Computed values

elemental silicon-I, substitutional gold neighboring interstitial carbon, net spin 1 μB at charge 0 and 0 μB at charge -1 by HISS (remark: the spin is unsure; the same atoms are lower as another defect; may be a broken-symmetry spin state; such values missed their lab check) -> vertical photoluminescence energy for electron capture at charge 0 0.59 eV, vertical defect-to-conduction-band transition energy, initial charge -1 0.82 eV, vertical emission energy for radiative capture of a hole by the defect in charge state -1 0.61 eV, vertical photoionisation energy for hole release from charge state 0 0.83 eV
4H-SiC (P63mc), As on Si's site next to vanadium (V, which isn't a vacancy) on Si's site, on the hexagonal site of Si and the quasi-cubic site of Si, net spin 1 μB at charge +1 and 2 μB at charge 0 by hybrid DFT (HSE06) (remark: such energies were too low in their lab check) -> vertical photoluminescence energy for electron capture at charge +1 1.24 eV, vertical defect-to-conduction-band transition energy, initial charge 0 1.99 eV, vertical emission energy for radiative capture of a hole by the defect in charge state 0 1.15 eV, vertical photoionisation energy for hole release from charge state +1 1.90 eV
β-trisilicon tetranitride, boron substituting for silicon neighboring a vacant nitrogen site, on the N site with 3 Si neighbours at a mean 1.73 Å, net spin 1 μB at charge +1 and 0 μB at charge 0 by DFT (r2SCAN) (remark: one charge is never the lowest (negative U); such energies were too low in their lab check) -> vertical photoluminescence energy for electron capture at charge +1 3.15 eV, vertical photoionisation energy for hole release from charge state +1 1.84 eV
HfO2 (Pca21), Mg on Hf's site, net spin 1 μB at charge -1 and 0 μB at charge -2 by HISS (remark: one charge is never the lowest (negative U); such values missed their lab check) -> vertical photoluminescence energy for electron capture at charge -1 3.70 eV, vertical defect-to-conduction-band transition energy, initial charge -2 6.75 eV, vertical emission energy for radiative capture of a hole by the defect in charge state -2 0.22 eV, vertical photoionisation energy for hole release from charge state -1 3.27 eV
monoclinic ZrO2 (P21/c), Cl on O's site, on the O site with 3 Zr neighbours at a mean 2.09 Å, net spin 1 μB at charge +2 and 0 μB at charge +1 by HISS (remark: one charge is never the lowest (negative U); such values missed their lab check) -> vertical photoluminescence energy for electron capture at charge +2 3.74 eV
monoclinic gallium sesquioxide, zirconium substituting for gallium neighboring a vacant oxygen site, on the Ga site with 6 O neighbours at a mean 2.00 Å and the O site with 3 Ga neighbours at a mean 1.87 Å, net spin 0 μB at charge +1 and 1 μB at charge 0 by DFT (r2SCAN) (remark: the pair isn't bound at some charges; one charge would lose its carrier to a band; the host also self-traps holes; such energies were too low in their lab check) -> vertical emission energy for radiative capture of a hole by the defect in charge state 0 1.98 eV
ordered Hf0.5Zr0.5O2 (Pc, No. 7), carbon substituting for oxygen, on the O site with 2 Hf + 2 Zr neighbours at a mean 2.19 Å, net spin 0 μB at charge +2 and 1 μB at charge +1, in a metastable form at charge +2 by HISS (remark: one charge is never the lowest (negative U); the host also self-traps holes; such values missed their lab check) -> vertical emission energy for radiative capture of a hole by the defect in charge state +1 1.81 eV, vertical photoionisation energy for hole release from charge state +2 4.78 eV
α-quartz silicon(IV) oxide, carbon substituting for oxygen neighboring a vacant oxygen site, net spin 2 μB at charge 0 and 1 μB at charge -1 by DFT (r2SCAN) (remark: the spin is unsure; a lower electronic state was found; such energies were too low in their lab check) -> vertical photoluminescence energy for electron capture at charge 0 1.90 eV, vertical defect-to-conduction-band transition energy, initial charge -1 4.20 eV, vertical emission energy for radiative capture of a hole by the defect in charge state -1 2.41 eV, vertical photoionisation energy for hole release from charge state 0 4.71 eV
rutile titanium(IV) oxide (P4_2/mnm, No. 136), osmium substituting for titanium, net spin 2 μB at charge 0 and 1 μB at charge -1 by HISS (remark: depends on the cell's size; the host also self-traps holes; such values missed their lab check) -> vertical emission energy for radiative capture of a hole by the defect in charge state -1 2.59 eV, vertical photoionisation energy for hole release from charge state 0 4.11 eV
wurtzite gallium mononitride, interstitial hydrogen neighboring the nitrogen self-interstitial, net spin 0 μB at charge +2 and 1 μB at charge +1 by DD-r2SCAN (remark: a lower electronic state was found; the pair isn't bound at some charges; such values missed their lab check) -> vertical photoluminescence energy for electron capture at charge +2 2.42 eV, vertical photoionisation energy for hole release from charge state +2 1.27 eV
wurtzite AlN (P63mc), Tc on Al's site, net spin 0 μB at charge 0 and 1 μB at charge -1, in a metastable form at charge -1 by DD-r2SCAN (remark: a lower electronic state was found; such values missed their lab check) -> vertical photoluminescence energy for electron capture at charge 0 1.12 eV, vertical defect-to-conduction-band transition energy, initial charge -1 2.79 eV, vertical emission energy for radiative capture of a hole by the defect in charge state -1 3.86 eV, vertical photoionisation energy for hole release from charge state 0 5.52 eV
zinc-blende gallium monoarsenide (F-43m, No. 216), selenium substituting for arsenic neighboring a vacant arsenic site, net spin 0 μB at charge +2 and 1 μB at charge +1 by DFT (r2SCAN) (remark: one charge is never the lowest (negative U); the pair isn't bound at some charges; such energies were too low in their lab check) -> vertical photoluminescence energy for electron capture at charge +2 0.12 eV, vertical photoionisation energy for hole release from charge state +2 0.84 eV
bixbyite yttrium sesquioxide, antimony substituting for yttrium, on the Y site with 6 O neighbours at a mean 2.28 Å, net spin 0 μB at charge 0 and 1 μB at charge -1, in a metastable form at charge -1 by HISS (remark: one charge is never the lowest (negative U); the host also self-traps holes; such values missed their lab check) -> vertical emission energy for radiative capture of a hole by the defect in charge state -1 3.48 eV
argutite (germanium(IV) oxide), osmium substituting for germanium, net spin 3 μB at charge +1 and 2 μB at charge 0 by DD-r2SCAN (remark: the spin is unsure; such values missed their lab check) -> vertical photoluminescence energy for electron capture at charge +1 1.97 eV, vertical defect-to-conduction-band transition energy, initial charge 0 3.48 eV, vertical emission energy for radiative capture of a hole by the defect in charge state 0 1.52 eV, vertical photoionisation energy for hole release from charge state +1 3.03 eV
zinc-blende gallium monophosphide, iridium substituting for gallium, net spin 0 μB at charge +2 and 1 μB at charge +1 by hybrid DFT (HSE06) (remark: such energies were too low in their lab check) -> vertical photoluminescence energy for electron capture at charge +2 1.85 eV, vertical defect-to-conduction-band transition energy, initial charge +1 2.24 eV, vertical photoionisation energy for hole release from charge state +2 0.41 eV
θ-aluminum(III) oxide, nitrogen substituting for oxygen, on the O site with 3 Al neighbours at a mean 1.83 Å, net spin 1 μB at charge +2 and 0 μB at charge +1, in a metastable form at charge +1 by HISS (remark: such values missed their lab check) -> vertical photoluminescence energy for electron capture at charge +2 3.59 eV, vertical defect-to-conduction-band transition energy, initial charge +1 7.67 eV, vertical emission energy for radiative capture of a hole by the defect in charge state +1 0.17 eV, vertical photoionisation energy for hole release from charge state +2 4.24 eV
ZrSiO4 (I41/amd), La on Zr's site, net spin 2 μB at charge +1 and 1 μB at charge 0 by HISS (remark: such values missed their lab check) -> vertical photoluminescence energy for electron capture at charge +1 5.32 eV, vertical photoionisation energy for hole release from charge state +1 2.09 eV
bixbyite diindium trioxide (Ia-3, No. 206), nitrogen substituting for oxygen neighboring a vacant oxygen site, net spin 1 μB at charge +2 and 0 μB at charge +1, in a metastable form at charge +2 by HISS (remark: one charge is never the lowest (negative U); such values missed their lab check) -> vertical photoluminescence energy for electron capture at charge +2 0.72 eV, vertical defect-to-conduction-band transition energy, initial charge +1 3.17 eV
InGaZnO4 (indium gallium zinc oxide) (P2/m, No. 10), tin substituting for indium neighboring a zinc-on-gallium antisite defect, with its cations ordered, on the In site with 6 O neighbours at a mean 2.19 Å, net spin 1 μB at charge +1 and 0 μB at charge 0 by hybrid DFT (HSE06) (remark: such energies were too low in their lab check) -> vertical photoluminescence energy for electron capture at charge +1 1.56 eV, vertical photoionisation energy for hole release from charge state +1 1.46 eV
hexagonal lanthanum sesquioxide (P-3m1, No. 164), copper substituting for lanthanum, net spin 1 μB at charge -1 and 0 μB at charge -2 by HISS (remark: it has rearranged away from the named sites; the host also self-traps holes; such values missed their lab check) -> vertical emission energy for radiative capture of a hole by the defect in charge state -2 1.24 eV, vertical photoionisation energy for hole release from charge state -1 5.24 eV
rhombohedral LaAlO3 (R-3c), Fe on Al's site, net spin 5 μB at charge 0 and 4 μB at charge -1 by DFT (r2SCAN) (remark: such energies were too low in their lab check) -> vertical photoluminescence energy for electron capture at charge 0 0.36 eV, vertical defect-to-conduction-band transition energy, initial charge -1 2.13 eV, vertical emission energy for radiative capture of a hole by the defect in charge state -1 2.26 eV, vertical photoionisation energy for hole release from charge state 0 4.03 eV
zinc-blende SiGe (F-43m), vacancy of Si next to interstitial H, an ordered alloy, net spin 0 μB at charge +1 and 1 μB at charge 0 by DFT (r2SCAN) (remark: one charge would lose its carrier to a band; such energies were too low in their lab check) -> vertical photoluminescence energy for electron capture at charge +1 0.73 eV
C (carbon) (Fd-3m, No. 227), substitutional scandium, net spin 1 μB at charge 0 and 0 μB at charge -1 by hybrid DFT (HSE06) (remark: such energies were too low in their lab check) -> vertical photoluminescence energy for electron capture at charge 0 2.86 eV, vertical defect-to-conduction-band transition energy, initial charge -1 3.78 eV, vertical emission energy for radiative capture of a hole by the defect in charge state -1 1.52 eV, vertical photoionisation energy for hole release from charge state 0 2.43 eV